Formula & Symmetry & Theory & Result & expt. \\
\hline
rhombohedral Li$_{2}$WN$_{2}$ & R3m & DFT-HSE06 & calculated band gap 0.00 eV & - \\
Cs4ZnBeSn2Te8 & P42/nnm & r2SCAN+rVV10 & magnetic moment per atom 0.00 Bohr magnetons per atom & - \\
antifluorite Be$_{2}$Si(111) slab & - & DFT-r2SCAN & work function φ 4.13 eV & - \\
rhombohedral ordered BeFeGe$_{0.5}$Si$_{0.5}$O$_{4}$ & R3 & r2SCAN+U, at 300 K with vibrations & V(300 K) from r2SCAN+U including phonons 11.22 Å³/atom & - \\
cubic LiNi$_{20}$Si$_{2}$B$_{6}$ & Fm$\bar{3}$m & DFT-r2SCAN & cell volume per atom 9.4 Å³/atom & - \\
α-germanium(II) sulfide & - & r2SCAN+D4 & compression modulus 30 GPa & bulk modulus 40.7 GPa (alpha-SnS type) \\
orthorhombic PHF$_{4}$ (tetrafluorophosphorane) & Cmcm & BSE on r2SCAN & X-ray linear dichroism (XLD) at the phosphorus K edge 1.58 Mb; BSE core-exciton binding energy of the first P K-edge peak 6.4 eV & - \\
tetragonal LaAlN$_{2}$ & I$\bar{4}$2d & DFT-r2SCAN & volumetric mass density 5.71 g/cc; E$_{compound}$ − E$_{competing}$ phases 170 meV/atom; cohesive energy E$_{c}$ 5.70 eV per atom & - \\